First-principles data

- Sc₄SbTe₄ (space group #12), (101) facet: r²SCAN+rVV10 vacuum work function 4.1 eV
- defect chalcopyrite CdIn2Te4 (space group I-4): r²SCAN+rVV10 ε(0) 12
- Mg3Ti2O7 (space group Cmc21): r2SCAN total magnetic moment per atom 0.0 μB per atom
- CuMgInTe3 (space group C2221): r2SCAN volumetric mass density 5.15 g/cc, formation energy ΔEcp relative to the most competing phases 16 meV atom⁻¹, E_coh 3.05 eV per atom
- AlVO₄ (space group #2): r2SCAN IR intensity of the strongest mode 773 km/mol per formula unit, summed intensity of all IR-active modes per unit volume 83.96 km/mol per Å³, fraction of the total IR intensity in the strongest line 13 %, frequency of the highest optical mode at q = 0 neglecting LO–TO splitting 1057 cm⁻¹
- antifluorite Mg₂C: r2SCAN lattice thermal conductivity along the a axis at 300 K from the Boltzmann transport equation with r2SCAN 30.70 W/mK, r2SCAN lattice thermal conductivity κL in the b direction at 300 K from the phonon Boltzmann equation 30.70 W/mK, κL,c(300 K) from DFT (r2SCAN) + phonon BTE 30.70 W/mK, phonon MFP at 50% of cumulative κL at 300 K from the Boltzmann transport equation with r2SCAN 21.6 nm, isotope-pure κph at T = 300 K, averaged over directions (BTE, r2SCAN) 32.53 W/mK, four-phonon contribution to the total scattering rate of heat-carrying phonons at 300 K (BTE, r2SCAN) 8.9 %
- KVTeO6 (space group P-31c): r2SCAN V/N 15 Å3/atom
- HfNbInC (space group P63mc), spin-orbit: if heavy: the Boltzmann equation for a metal (r²SCAN, scaled by Ziman's formula, with PBEsol's spin-orbit correction) ρph(77 K) from Ziman's formula (r2SCAN, with any SOC correction) 4.11 μΩ-cm
- diamond cubic Si (space group #227): HSE06 n-type Fermi surface complexity factor Nv*K* from HSE06 7.7, me* (HSE06, lightest direction) 0.27 mₑ, HSE06 electron effective mass along the heaviest direction 0.27 mₑ, minimum same-k energy spacing from the lowest conduction band to the next near the conduction band minimum in HSE06 0.16 eV, assured n-type complexity factor calculated with the HSE06 hybrid functional 7.7, assured electron density-of-states effective mass (HSE06) 1.07 mₑ
- CdIn₂S₄ (space group #227), temperature: 300: HSE06 lattice thermal conductivity along the most conductive direction at 300 K from the Boltzmann transport equation with HSE06 5.80 W/mK, directionally averaged lattice thermal conductivity κL of the isotopically pure crystal at 300 K from the HSE06 phonon BTE 5.82 W/mK, four-phonon scattering fraction for heat-carrying phonons at 300 K (BTE, HSE06) 9.7 %, phonon mean free path at 50% cumulative lattice thermal conductivity at 300 K (BTE, HSE06) 161.5 nm, κph(300 K) along a from HSE06 Boltzmann transport calculations 5.80 W/mK, κL along b at 300 K (BTE, HSE06) 5.80 W/mK
- Nb₃Te₂ (space group #139): r²SCAN+D4 bulk modulus B0 59 GPa
- Te4O9 (space group R-3): HSE06+D3 computed band gap 3.7 eV